With HSE06, we obtain for ordered ZnSn0.5Si0.25Ge0.25N2 (space group Pm) (remark: doubtful: it includes the strain energy of another functional's geometry) a Zn2SnGeN4–Zn2SnSiN4 mixing energy (Pmn21 endmembers as reference) of 2.638 meV per atom.